Computed values

Calculations on Cd2Sb2O7 [No. 74] with r2SCAN meta-GGA yield a highest polar longitudinal frequency of 838 cm-1.